DFT results

Q: What does SevenNet-0 (machine-learned potential) give for Mg6Se5Te (P3m1, trigonal)?
A: The formation energy from the elements is -1.18 eV/atom.

Q: What does PBEsol give for Ga2AlN3 (P63mc)?
A: The low-frequency dielectric constant is 9.7.

Q: What does r2SCAN give for WMoN2 (Cc, monoclinic) (-1% biaxial strain parallel to (001))?
A: The a is 5.682 angstrom, the b is 9.939 angstrom, the c-axis lattice parameter is 5.699 angstrom, the mass density is 12.70 g/cm^3, the mean distance to the closest neighbouring atom is 2.152 angstrom and the shortest bond length from N to its first coordination sphere is 2.137 angstrom.

Task: estimate the PBE+U result for Ba2CoBiO6 (I4/mmm, tetragonal).
Answer: net magnetization 0.00 μB/atom

Task: estimate the LDA result for In2BP2As (Imm2, orthorhombic) (remark: without LO-TO splitting).
Answer: top zone-centre optical mode 708 cm⁻¹

Q: What does r2SCAN give for Ca4SnPbO8 (P2/m)?
A: The calculated direct gap E_g,dir is 2.575 eV.

Task: estimate the PBE result for Na12Au2CuAgO8 (Amm2, orthorhombic) (-1% biaxial strain parallel to (001)).
Answer: a 4.581 angstrom, b 13.57 angstrom, c-axis lattice parameter 13.92 angstrom, mass density 3.720 g/cm^3, mean distance to the closest neighbouring atom 2.135 angstrom and shortest bond length from O to its first coordination sphere 1.811 angstrom

Task: estimate the non-SCC DFTB (tight binding) result for stishovite (SiO2) (P4_2/mnm, tetragonal) (at p = 9 GPa).
Answer: H − H(P3121) -39.94 meV atom⁻¹

Q: What does PBE+U give for Rb2Co3MnF12 (R-3m)?
A: The maximum local spin moment is 3.330 Bohr magnetons.

Task: estimate the RPBE result for fluorite-type PtAl2 (Fm-3m, cubic) (+2% biaxial strain in (001), no Poisson relaxation).
Answer: lowest zone-center optical phonon frequency (negative if imaginary) 200.1 cm⁻¹

Q: What does PBE give for LuScTa2O8 (P2) (+0.75% uniaxial strain along [001])?
A: The hole effective mass (harmonic mean over directions) is 2.323 mₑ, the strain energy E_s is 0.384 meV atom⁻¹ and the σ_uniaxial (tensile > 0) is 1.498 GPa.

Q: What does PBEsol give for SmLaSb2Te2 (P4mm, tetragonal) (-0.75% biaxial strain parallel to (100))?
A: The net magnetization is 0.87 μB/atom.

Task: estimate the r2SCAN result for an atomically thin sheet of GeS.
Answer: electron affinity 3.33 eV

Q: What does LDA give for PbMgS2 (R3m, rhombohedral) (at p = 3 GPa)?
A: The electron band mass is 0.48 mₑ.

Q: What does PET-OMat-S (machine-learned potential) give for Co3Ni4Ge4 (P3m1, trigonal)?
A: The lowest zone-center optical phonon frequency (negative if imaginary) is 54.36 cm⁻¹.

Q: What does rev-vdW-DF2 give for WMoSe2Te2 (P3m1) (+2% biaxial strain in the (0001) plane, other dimensions held)?
A: The mean distance to the closest neighbouring atom is 2.628 angstrom, the shortest bond length from Se to its first coordination sphere is 2.573 angstrom and the d_max from Se to its first coordination shell is 2.578 angstrom.

Q: What does PET-MAD-S 1.6 (machine-learned potential) give for LiPt4Au2Cd (Pmmm, orthorhombic)?
A: The lowest zone-center optical phonon frequency (negative if imaginary) is 54.24 cm⁻¹.

Q: What does EAM (force field) give for WMo2 (P-3m1) (+1.2% biaxial strain in the (0001) plane)?
A: The strain energy E_s is 6.740 meV atom⁻¹ and the mean in-plane stress σ_∥ (positive = tensile) is 5.710 GPa.

Task: estimate the PBEsol result for Ni2Si (Pnma, orthorhombic) (uniaxially strained by +1% along [001], zero transverse strain).
Answer: mean distance to the closest neighbouring atom 2.307 angstrom, shortest bond length from Ni to its first coordination sphere 2.300 angstrom and d_max from Ni to its first coordination shell 2.695 angstrom

Q: What does PBE give for In3AlAs4 (Cm) (+2% uniaxial strain along [100], other dimensions held)?
A: The mean distance to the closest neighbouring atom is 2.594 angstrom, the shortest bond length from In to its first coordination sphere is 2.654 angstrom and the d_max from In to its first coordination shell is 2.716 angstrom.

Q: What does PBE give for Cu2ScAlO4 (P-3m1)?
A: The mass density is 4.669 g/cm^3, the mean distance to the closest neighbouring atom is 1.905 angstrom, the a is 3.065 angstrom, the c-axis lattice parameter is 11.50 angstrom and the mean bond length between the Sc site and its 6 nearest neighbours is 2.084 angstrom.

Task: estimate the PBEsol result for a sheet of GeSb2S4 (remark: doubtful).
Answer: electron affinity 4.97 eV

Q: What does PBEsol give for Ba2SrPb3O9 (Cmmm)?
A: The formation energy from the elements is -1.76 eV/atom.

Q: What does PBE give for HfVSi8C10 (Cm)?
A: The mean density of states in a window of roughly ±0.4 eV centred on E_F is 0.148 states/eV per atom, the spin polarisation in the vicinity of the Fermi level is 70.84 % and the maximum local spin moment is 0.833 Bohr magnetons.